Simulation summary

## BaPd2Bi2 (space group P4/mmm)
DFT-PBE results
mean atomic volume: 28.3 A^3/atom